Computed values

[binary-encounter-Bethe (BEB) theory on G0W0 levels//ωB97X-D3(BJ)] gaseous AlOCl2, name: dichlorooxoaluminium (remark: this method missed its lab check): maximum total electron ionization cross section σ_max = 10.2 Å²